Simulation summary

Crystal & Space group & Case & Theory & Remark & Result \\
\hline
TaNb$_{10}$ & C2/m, #12 & under an applied pressure of 10 GPa & DFT (PBEsol) & - & density of states within about 0.4 eV of the Fermi energy 1.308 states/eV per atom \\
HfPo & P63/mmc & - & hybrid DFT (HSE06) & doubtful: it includes the strain energy of another functional's geometry & formation energy -0.2 eV/atom \\
ZrWCrC & P$\bar{6}$m2, #187 & - & PBEsol+DMFT & - & largest persistent d-electron local moment in the paramagnet 0.384 Bohr magnetons; instantaneous d-shell moment (maximum over sites) 1.947 Bohr magnetons; quasiparticle mass enhancement 1/Z 1.180 \\
La$_4$IrO$_7$ & C2/m, #12 & under an applied pressure of 8 GPa & DFT (PBEsol) & - & atomic volume 14 Å3/atom \\
Fe6Si & R-3m & spins ferromagnetic & optPBE-vdW & - & density of states within about 0.2 eV of the Fermi energy 0.911 states/eV per atom; spin polarization ratio near the Fermi energy 11.65 %; largest atomic spin magnetic moment 2.297 Bohr magnetons \\
CsCl$_3$ & R$\bar{3}$m, #166 & - & DFT (PBEsol) & doubtful & hole eff. mass (directional harmonic avg.) 2.009 m_0 \\
MgHg$_2$Zn$_2$Se$_5$ & R3m, #160 & - & DFT (PBEsol) & without LO-TO splitting & highest phonon wavenumber at q = 0 (without LO–TO splitting) 300 cm-1 \\
CdGeZn$_2$O$_4$ & P2/m, #10 & - & WC & - & hole eff. mass (directional harmonic avg.) 0.654 m_0 \\
monoclinic AlNbO4 & C2/m & +4.5% shear strain between [100] and [010] & rVV10 & - & calculated direct band gap 3.903 eV \\
V$_2$Sn$_3$Se$_{10}$ & P$\bar{3}$m1, #164 & - & r2SCAN+D3(BJ) & - & density of states within about 0.4 eV of the Fermi energy 0.369 states/eV per atom; spin polarization ratio near the Fermi energy 70.62 %; largest atomic spin magnetic moment 1.560 Bohr magnetons \\
Y$_3$ScO$_6$ & R3, #146 & +1.6% axial strain in the [0001] direction & DFT (r2SCAN) & doubtful & hole eff. mass (directional harmonic avg.) 2.481 m_0 \\
CuCo3Au3In3 & P3m1 & - & DFT (PBEsol) & - & mass per unit volume 11.77 g/cm^3; average nearest-neighbour interatomic distance 2.576 Å; a-axis lattice constant 4.251 Å; c-axis lattice parameter 10.60 Å; mean distance between the cobalt site and the 11 closest atoms 2.695 Å \\
ZrReS4 & - & sheet & DFT (r2SCAN) & - & density of states within about 0.2 eV of the Fermi energy 0.226 states/eV per atom \\
Cd5Cu & Cmmm & - & PET-OMAD-S (machine-learned potential) & - & bulk modulus K 69 GPa \\
MoCo$_3$SiGe$_3$ & P1, #1 & - & DFT (r2SCAN) & - & atomic volume 13 Å3/atom \\
LaO$_2$ & C2/m, #12 & - & hybrid DFT (HSE06) & doubtful: it includes the strain energy of another functional's geometry & formation energy -3.1 eV/atom \\
molybdenum(V) fluoride & C2/m, #12 & - & EV93 & - & largest atomic spin magnetic moment 0.869 Bohr magnetons \\
tantalum monoarsenide & I4$_1$md, #109 & -2% axial strain in the [100] direction & r2SCAN+D3(BJ)-ATM & - & strain energy 4.397 meV per atom; axial stress under uniaxial loading (tensile positive) -4.414 GPa \\
MnZn$_2$WO$_6$ & P1, #1 & parallel (FM) spin order & DFT (PBEsol) & - & a-axis lattice constant 5.195 Å; cell length b 5.195 Å; c-axis lattice parameter 5.522 Å; mass per unit volume 7.134 g/cm^3; average nearest-neighbour interatomic distance 1.926 Å \\
Pt3ZnPbSb & Cm & - & DFT (PBEsol) & - & density of states within about 0.4 eV of the Fermi energy 0.369 states/eV per atom; relative energy E$_{rel}$ (reference: Amm2 ordering) -9.183 meV per atom \\
Na$_2$AuGaF$_6$ & C2/m, #12 & +1% equibiaxial strain in (100) & DFT (PBEsol) & - & atomic volume 15 Å3/atom \\
C$_2$N$_4$O$_4$S$_3$ & C2/c, #15 & under an applied pressure of 3 GPa & SCAN+rVV10 & - & calculated band gap 1.8 eV \\
FeCo3Pd3 & Imm2 & at 8 GPa & DFT (PBEsol) & - & atomic volume 12 Å3/atom \\
MgNb2S4 & Imm2 & at 4 GPa & DFT (r2SCAN) & - & a-axis lattice constant 3.325 Å; cell length b 13.14 Å; c-axis lattice parameter 5.698 Å; mass per unit volume 4.514 g/cm^3; average nearest-neighbour interatomic distance 2.471 Å; mean distance between the niobium site and the 6 closest atoms 2.478 Å \\
rubidium monouranate & I4/mmm, #139 & - & hybrid DFT (HSE06) & - & effective mass of electrons 2.63 m_0 \\
Li$_5$MnPt$_6$ & Immm, #71 & spin polarisation off & AM05 & - & density of states within about 0.4 eV of the Fermi energy 0.747 states/eV per atom \\
Hf$_2$GeSiO$_8$ & P2/m, #10 & - & DFT (PBEsol) & - & atomic volume 11 Å3/atom \\
HfPd$_9$Sn$_2$ & P4/mmm, #123 & - & hybrid DFT (HSE06) & - & C$_{33}$ 243.6 GPa; C$_{44}$ 84.68 GPa; Poisson's ratio (Hill) 0.314; longitudinal sound speed in the polycrystalline material 4.724 km/s; transverse elastic wave velocity in the polycrystal 2.462 km/s; Debye temperature from elastic constants 326.1 K \\
ZrTiFe2Ir2Al2 & P-4m2 & - & PET-OMat-S (machine-learned potential) & - & formation energy -0.7 eV/atom \\
Cd$_3$ZnS$_2$Te$_2$ & R3m, #160 & - & DFT (r2SCAN) & - & calculated direct band gap 0.538 eV \\
Ti$_3$Rh$_6$SnGe$_2$ & Immm, #71 & - & DFT (r2SCAN) & - & atomic volume 15 Å3/atom \\
Ti$_3$Co$_7$ & C2/m, #12 & under an applied pressure of 2.5 GPa & DFT (r2SCAN) & - & density of states within about 0.2 eV of the Fermi energy 0.873 states/eV per atom \\